Calculated properties

When ordered VOBr0.5Cl0.5 (space group Pmm2, orthorhombic) is calculated with r2SCAN+U+rVV10, the E_form is -1.98 eV/atom.
When a random substitutional alloy of Ba0.743Sr0.257O2 (space group I4/mmm, tetragonal) is calculated with DFT (r2SCAN), the E_form is -2.08 eV/atom.